DFT results

Calculations on an atomically thin sheet of antimonyl bromide with DFT-PBEsol yield an E_vac − E_CBM of 4.9 eV.